* NaTa<sub>0.25</sub>Nb<sub>0.75</sub>O<sub>3</sub>/AgTaO<sub>3</sub> heterojunction, strained to AgTaO<sub>3</sub> (001): a dielectric-dependent hybrid + spin-orbit coupling (remark: this method failed a lab check: barrier for electrons) electron barrier from the first layer into the second 0.483 eV
* InAsP (P content 81.25%)/InGaAs (In content 31.25%) heterojunction, strained to InP (001): HSE06 + spin-orbit coupling electron barrier from the first layer into the second -0.193 eV, hole barrier from the first layer into the second -0.384 eV, calculated first layer's gap 1.166 eV, calculated second layer's gap 0.589 eV